Calculated properties

crystal & space group & case & functional & remark & result \\
\hline
orthorhombic zinc silicon nitride & - & silicon-site vanadium, 1 of 8 replaced & r²SCAN+rVV10 & - & substitution energy E$_{sub}$ 1.65 eV \\
rhombohedral C$_3$HfMoTa$_2$ & R3m & (11$\bar{2}$0) surface plane, t$_{film}$ = 6.2 Å & PBEsol & - & work function 3.86 eV \\
monoclinic Al$_5$Ga$_2$GeSb$_8$ & C2 & intermediate pair configuration & PBEsol & - & pair association energy (negative favors association) 0.006 eV \\
rhombohedral Al$_2$AsB$_3$P$_4$ & R3m & (11$\bar{2}$0) surface plane, t$_{film}$ = 3.5 Å & LDA & - & calculated lowest direct bandgap 1.001 eV \\
wolframite-type InVO4 & P2/c & Li substituting for V, 1 in 4 & B1WC & - & calculated largest gap near E$_F$ 0.736 eV; calculated occupied-unoccupied gap 0.000 eV; net spin magnetization integrated over the cell 4 μB; highest spin magnetic moment among all atomic sites 0.561 μB \\
cubic aluminum niobate (AlNbO$_4$) & F$\bar{4}$3m & point defect P$_{O}$, 1 of 16 replaced & MS-PBEl & doubtful: differences from other cells or methods may come from unequal k-meshes, smearings or other settings & highest spin magnetic moment among all atomic sites 0.348 μB \\
BaLaAl2O6 & Fm-3m & - & optB86b-vdW & - & N(E) within ~0.4 eV of E$_F$ 0.633 states/eV per atom \\
orthorhombic CuO$_3$Y & Pbcm & - & GW (G0W0@r²SCAN) & - & calculated energy band gap 2.59 eV \\
tetragonal BaGeSiZn$_2$ & I4mm & - & PBEsol & - & N(E) within ~0.4 eV of E$_F$ 0.192 states/eV per atom \\
triclinic GePd$_4$Pt$_2$Si$_2$ & P1 & point defect Fe$_{Pt}$ (3-fold site), 1 of 6 replaced & r2SCAN & - & N(E) within ~0.4 eV of E$_F$ 0.218 states/eV per atom; spin polarization around the Fermi energy -17.56 %; net spin magnetization integrated over the cell 2.852 μB; highest spin magnetic moment among all atomic sites 3.036 μB \\
Ti5Ru6As & Immm & (001) surface, 6.4 Å film & r²SCAN+D3(BJ) & - & specific surface energy 3.37 J m-2 \\
tetragonal Br$_2$Cl$_4$Cs$_2$Sn & I4/mmm & neutral point defect Cs$_{i}$, 36-atom supercell, elemental reference states & r²SCAN+D3(BJ) & doubtful: it includes the strain energy of another functional's geometry & defect formation enthalpy ΔH$_f$ -0.73 eV \\
monoclinic In$_2$Po$_5$ & C2/m & sheet, 1L nanosheet & r²SCAN+D3(BJ) & - & conduction-band effective mass 0.23 m_e \\
rhombohedral Al$_3$Cu$_4$ & R$\bar{3}$ & neutral point defect Cu$_{Al}$, Al-rich limit, 28-atom supercell & mBEEF & doubtful: it includes the strain energy of another functional's geometry & defect formation enthalpy ΔH$_f$ 0.53 eV \\
triclinic AlGaHgSe$_2$Te$_2$ & P1 & - & PBEsol & - & compression modulus 32 GPa \\
HMnCl$_3$ & P$\bar{1}$, no. 2 & neutral vacant Cl site (Va$_{\mathrm{Cl}}$) (site 2 of 3), supercell of 30 atoms & TASK & not the ground state & net spin magnetization integrated over the cell 29 μB; highest spin magnetic moment among all atomic sites 4.630 μB \\
monoclinic Ag$_2$Cr$_2$S$_6$Sb & C2/m & - & r2SCAN & - & hole effective mass m$_h$* harmonically averaged over directions 0.993 m_e; highest spin magnetic moment among all atomic sites 2.755 μB \\
CdHg3Mg4S2Se6 & Cm & - & r2SCAN & - & enthalpy of formation -0.92 eV per atom \\
trigonal Cd$_5$Se$_6$Zn & P31m & (10$\bar{1}$0) surface plane, t$_{film}$ = 6.4 Å & PBEsol & - & CBM depth below vacuum 4.04 eV \\
rhombohedral As$_5$In$_6$P & R3 & neutral point defect V$_{As}$ (site 3 of 3), 48-atom supercell, elemental reference states & LDA & doubtful: it includes the strain energy of another functional's geometry & defect formation enthalpy ΔH$_f$ 2.72 eV \\
tetragonal AlPd$_2$SbTi$_2$ & I$\bar{4}$2d & (110) surface plane, t$_{film}$ = 8.5 Å & LDA & doubtful: it includes the strain energy of another functional's geometry & specific surface energy 1.95 J m-2 \\
orthorhombic CdHg$_4$SeTe$_4$ & Imm2 & - & PBEsol & - & polycrystalline shear modulus in the Voigt-Reuss-Hill approximation 13.86 GPa; polycrystalline Young's modulus (Hill) 37.59 GPa; Poisson's ratio ν$_H$ in the Hill approximation 0.356; aggregate compressional wave velocity V$_P$ 2.871 km s⁻¹; polycrystalline transverse sound velocity 1.359 km s⁻¹; Debye temperature Θ$_D$ from the average sound velocity 141.5 K \\
delafossite CuO$_2$Sc & R$\bar{3}$m & point defect Rh$_{Sc}$, 1 of 7 replaced & r2SCAN & - & substitution energy E$_{sub}$ 7.36 eV \\
monoclinic sodium trithiocarbonate (Na$_2$CS$_3$) & C2/c & neutral point defect S$_{C}$, 36-atom supercell & r2SCAN & - & calculated largest gap near E$_F$ 1.643 eV; calculated occupied-unoccupied gap 1.643 eV \\